compound; case; theory; remark; C_Q (e²qQ/h) of ¹⁷O [MHz]
amorphous InGaZnO4 (cooled at 3 K/ps); "O atom (bonded to 2 In, 1 Ga and 1 Zn; 2.32 Å from the defect) at an O vacancy (charge +2; the missing O was bonded to 1 In, 1 Ga and 2 Zn; nearest metals Ga at 1.9 Å, In at 2.1 Å, Zn at 2.5 Å, Zn at 2.5 Å and In at 3.7 Å)"; LAK on r²SCAN geometries; "such values missed their lab check; a learned potential made the glass; the sign means little, as η is near 1"; 2.90